DFT results

Formula; System; Functional; Remark; Passivation reaction energy (negative if exothermic) exchanging atoms with double hcp La and hcp Hf (Fermi level at mid-gap of monolayer WS2) [eV]
O vacancy with 2 La in place of 2 Hf beside it near the interface of amorphous HfO2 on monolayer WS2; 1.1 Å into the a-HfO2 from interface 1; HSE06+D3(BJ); "one site in one model; the defect moves or rebonds away from this site; a lower structure may be missing; a nearby site is lower; a lower state of another sort isn't counted; a hybrid's energy for a metal is a doubtful reference; not checked against measurements"; 1.41